We ran r2SCAN, against HSE06's band edges on a hydrogen interstitial defect in hexagonal Al4SiC4 and found that its depth of the donor charge transition level from the CBM is 0.71 eV, its deepest defect level measured from the nearest band edge is 0.71 eV, its acceptor ionization energy is 1.22 eV and its H⁺ interstitial formation energy at the valence band edge is 0.28 eV. When the (110) facet of B2 NiMn [Pm-3m, cubic] is calculated with RPBE, the RPBE-calculated oxygen adsorption energy ΔE_O* is -0.53 eV. When Pt on Ag's site in Ag2HgGeTe3S [Cm] is calculated with r2SCAN+rVV10, against HSE06's band edges, the depth of the donor charge transition level from the CBM is 0.55 eV, the acceptor ionization energy is 0.65 eV, the deepest defect level measured from the nearest band edge is 0.20 eV, the photon energy ħω_max at the maximum of the defect emission band is 0.40 eV and the classical carrier capture barrier ΔE_b is 0.27 eV. When InRh2La2 [C2/c, monoclinic] (compare: mixture) is calculated with DFT-PBEsol, the V_PBEsol is 22.74 Å³/atom and the E_f (PBEsol) is -0.690 eV atom⁻¹. We ran DFT-r2SCAN on Ti4SiC3 MAX phase (without spin polarization) and found that its E_f is -0.94 eV atom⁻¹. We ran DFT-r2SCAN on ZnSrGe [P63/mmc, hexagonal] and found that its shear modulus of elasticity is 41 GPa and its Young's modulus is 98 GPa. When the (110) facet of orthorhombic SnTi3 is calculated with DFT-r2SCAN, the work function φ is 4.41 eV. We ran DFT-r2SCAN on Ta4Ba3O12 [P4/mmm, tetragonal] and found that its shear modulus of elasticity is 111 GPa and its Young's modulus is 281 GPa. When CaSHI [P63mc, hexagonal] is calculated with DFT-HSE06, the computed bandgap is 4.76 eV. We ran DFT-r2SCAN on SnNi15Fe4 [P4/mmm, tetragonal] and found that its shear modulus of elasticity is 99 GPa and its Young's modulus is 256 GPa. We ran DFT-r2SCAN on AlDy2S [Cmcm, orthorhombic] and found that its bulk modulus is 80 GPa. When Fe3Sc2Si [P63/mmc, hexagonal] (double counting: fixed, kelvin: 600) is calculated with r2SCAN+DMFT at 600 K with a fixed double counting, the percentage of magnetic-ion-derived states at the poorer edge of the DMFT gap E_g, reported as 0 if E_g is zero or set by a wide band is 0.00 %. We ran rev-vdW-DF2 on InSeS [P21/c, monoclinic] and found that its volume per atom is 25.9 Å³/atom. When BeK2Se2 [Ibam, orthorhombic] is calculated with r2SCAN+rVV10, the equilibrium crystal shape (ECS) elongation is 1.11, the equilibrium crystal shape (ECS) flatness is 1.18, the percentage of total facet area from the dominant form in the equilibrium morphology is 26 %, the Wulff-averaged surface energy is 0.344 J/m^2, the formation energy E_f of 5 nm NPs is -1.168 eV atom⁻¹ and the Wulff shape sphericity Ψ is 0.91. We ran r2SCAN+U (on a learned potential's structures, which DFT didn't relax again where its forces were small, with any size correction from that potential's own relaxations) on orthorhombic VCrO4 [Cmcm, orthorhombic] (ion: H, by: interstitial, directions: 1) (remark: here with no correction for the supercell's size) and found that its E_m (H_i, lowest-barrier path) is 0.209 eV. When the (010) facet of GaCu2S3 [Cc, monoclinic] is calculated with DFT-r2SCAN, the work function φ is 5.82 eV.